When TS4 for the aqueous cleavage of the Si-Ge bond in the SiH₂(GeH₃)-GeH₃ cluster model of SiGe by F⁻ (6 further explicit waters, etchant at 1 mol/L, associative path; at this point: H transfer) is calculated with ωB97M-V/SMD//B3LYP-D4, the net atomic charge of the silicon centre from intrinsic atomic orbitals is 0.92 e and the partial charge on the leaving germanium from intrinsic atomic orbital analysis is -0.13 e.